Task: estimate the GGA-PBE result for In4AsN3 (P-43m, No. 215) ([001] axis strained uniaxially by -1.5%).
Answer: energy relative to the unstrained cell 0.843 meV/atom and uniaxial stress, positive in tension -0.941 GPa

Q: What does MACE-MPA-0 (machine-learned potential) give for IrPtSi2 (P21/m, No. 11) ((010) biaxial strain, ε = -1%)?
A: The energy relative to the unstrained cell is 2.759 meV/atom and the mean in-plane stress, positive in tension is -2.981 GPa.

Task: estimate the PET-MAD-S 1.6 (machine-learned potential) result for Zn2SnSiO6 (R3) (+2.4% biaxial strain in the (0001) plane).
Answer: energy relative to the unstrained cell 16.21 meV/atom and mean in-plane stress, positive in tension 10.39 GPa

Task: estimate the PBE+D3(BJ) result for BiSb3Se4Te2 (Pm) (-3% biaxial strain in the (001) plane).
Answer: energy relative to the unstrained cell 13.90 meV/atom and mean in-plane stress, positive in tension -2.618 GPa

Q: What does GGA-PBE give for InN ((11-20) biaxial strain, ε = -3.6%)?
A: The energy relative to the unstrained cell is 26.01 meV/atom and the mean in-plane stress, positive in tension is -6.933 GPa.

Task: estimate the MACE-MPA-0+D3(BJ) (machine-learned potential) result for Sb2SSeTe (R3m, No. 160) ((0001) biaxial strain, ε = +1.5%).
Answer: energy relative to the unstrained cell 2.290 meV/atom and mean in-plane stress, positive in tension 0.910 GPa

Q: What does r²SCAN give for HfZrTiSiO8 (P2) (-2% biaxial strain in the (100) plane)?
A: The energy relative to the unstrained cell is 7.560 meV/atom and the mean in-plane stress, positive in tension is -4.878 GPa.

Q: What does PET-OMat-S (machine-learned potential) give for a two-dimensional structure of W2SSe3 (in-plane uniaxial ε = +2%, ⊥ shortest lattice translation)?
A: The energy relative to the unstrained cell is 4.184 meV/atom and the uniaxial stress, positive in tension is 2.136 N/m.

Q: What does MACE-MPA-0 (machine-learned potential) give for Ga3AsSb2 (I-4m2, No. 119) ((001) biaxial strain, ε = +4.5%)?
A: The energy relative to the unstrained cell is 21.64 meV/atom and the mean in-plane stress, positive in tension is 2.688 GPa.

Q: What does PBE+D3(BJ) give for CdHg3Br8 (P-42m) (-2% biaxial strain in the (001) plane)?
A: The energy relative to the unstrained cell is 1.582 meV/atom and the mean in-plane stress, positive in tension is -0.370 GPa.

Task: estimate the PET-MAD-S 1.6 (machine-learned potential) result for SiO2 (P6222, No. 180) (-2.25% strain along [0001], no Poisson relaxation).
Answer: energy relative to the unstrained cell 4.168 meV/atom and uniaxial stress, positive in tension -4.393 GPa

Task: estimate the vdW-DF-cx result for MgZnSe2 (P3m1, No. 156) ((0001) plane strained biaxially by +1.6%, remaining dimensions unchanged).
Answer: energy relative to the unstrained cell 4.978 meV/atom and mean in-plane stress, positive in tension 1.804 GPa

Task: estimate the MACE-MPA-0 (machine-learned potential) result for rock-salt HfC (Fm-3m, No. 225) ([001] axis strained uniaxially by -2%).
Answer: energy relative to the unstrained cell 8.617 meV/atom and uniaxial stress, positive in tension -11.28 GPa

Task: estimate the MACE-MPA-0 (machine-learned potential) result for LiC (Immm, No. 71) ((001) biaxial strain, ε = -1%).
Answer: energy relative to the unstrained cell 1.098 meV/atom and mean in-plane stress, positive in tension -1.522 GPa

Task: estimate the PET-OMat-S (machine-learned potential) result for InFe3O6 (R3, No. 146) ((0001) biaxial strain, ε = -1.5%).
Answer: energy relative to the unstrained cell 5.302 meV/atom and mean in-plane stress, positive in tension -5.230 GPa

Task: estimate the rigid-ion Morse (force field) result for Mg3Ti2O7 (Cmc21, No. 36) ((001) biaxial strain, ε = +1.2%).
Answer: energy relative to the unstrained cell 2.858 meV/atom and mean in-plane stress, positive in tension 3.634 GPa

Task: estimate the CHGNet 0.3.0 (machine-learned potential) result for KNiP3O9 (R3, No. 146) ((11-20) plane strained biaxially by +1.5%, remaining dimensions unchanged).
Answer: energy relative to the unstrained cell 1.199 meV/atom and mean in-plane stress, positive in tension 0.867 GPa

Task: estimate the SevenNet-0 (machine-learned potential) result for La2ScAlO6 (R-3) (-0.8% biaxial strain in the (0001) plane).
Answer: energy relative to the unstrained cell 1.630 meV/atom and mean in-plane stress, positive in tension -2.658 GPa

Task: estimate the PET-OMAD-S (machine-learned potential) result for InGaPSb (P3m1, No. 156) ((0001) plane strained biaxially by +1.6%, remaining dimensions unchanged).
Answer: energy relative to the unstrained cell 4.644 meV/atom and mean in-plane stress, positive in tension 1.652 GPa

Task: estimate the MACE-MPA-0 (machine-learned potential) result for HfNb5N6 (P-6m2, No. 187) (+2.4% strain along [11-20], no Poisson relaxation).
Answer: energy relative to the unstrained cell 10.86 meV/atom and uniaxial stress, positive in tension 12.95 GPa

Q: What does GGA-PBE give for TiTaAl2 (P3m1, No. 156) ((0001) plane strained biaxially by +2.4%, remaining dimensions unchanged)?
A: The energy relative to the unstrained cell is 16.09 meV/atom and the mean in-plane stress, positive in tension is 6.204 GPa.

Task: estimate the PET-OMat-S (machine-learned potential) result for Cs2O (R-3m, No. 166) ((0001) biaxial strain, ε = -3%).
Answer: energy relative to the unstrained cell 5.366 meV/atom and mean in-plane stress, positive in tension -0.765 GPa

Q: What does r²SCAN give for TaPbSe2 (P-6m2) (-3% uniaxial strain along [11-20], other dimensions held) (remark: doubtful)?
A: The energy relative to the unstrained cell is 9.104 meV/atom.

Task: estimate the GGA-PBE result for Ta2O5 (Pmmn, No. 59) ((001) plane strained biaxially by -1.5%, remaining dimensions unchanged).
Answer: energy relative to the unstrained cell 11.90 meV/atom and mean in-plane stress, positive in tension -8.529 GPa

Q: What does GGA-PBEsol give for InGaO3 (Cm, No. 8) ((010) biaxial strain, ε = -2.4%)?
A: The energy relative to the unstrained cell is 10.76 meV/atom and the mean in-plane stress, positive in tension is -6.054 GPa.

Task: estimate the PET-OMat-S (machine-learned potential) result for CsRbTeI6 (F-43m, No. 216) ([001] axis strained uniaxially by +1.5%).
Answer: energy relative to the unstrained cell 0.315 meV/atom and uniaxial stress, positive in tension 0.143 GPa

Q: What does LDA give for MoSSe (P-6m2, No. 187) ([0001] axis strained uniaxially by -1%)?
A: The energy relative to the unstrained cell is 0.371 meV/atom and the uniaxial stress, positive in tension is -0.590 GPa.

Q: What does SevenNet-0 (machine-learned potential) give for BaSnNb2O6 (P4/mmm, No. 123) ((001) biaxial strain, ε = -3%)?
A: The energy relative to the unstrained cell is 27.91 meV/atom and the mean in-plane stress, positive in tension is -11.26 GPa.

Q: What does GGA-PBE give for AgInBi2 (Immm) (-1% biaxial strain in the (001) plane) (remark: doubtful)?
A: The energy relative to the unstrained cell is 0.908 meV/atom.

Q: What does Buckingham (force field) give for TiO2(B) ([001] axis strained uniaxially by +3.6%)?
A: The energy relative to the unstrained cell is 7.724 meV/atom and the uniaxial stress, positive in tension is 6.038 GPa.

Task: estimate the LDA result for RuCo2Si6 (P-3m1, No. 164) ((11-20) biaxial strain, ε = +1%) (remark: doubtful).
Answer: energy relative to the unstrained cell 2.302 meV/atom

Task: estimate the SevenNet-0 (machine-learned potential) result for Cu2ZnSnO4 (P-3m1, No. 164) ((0001) biaxial strain, ε = -1%).
Answer: energy relative to the unstrained cell 1.048 meV/atom and mean in-plane stress, positive in tension -1.226 GPa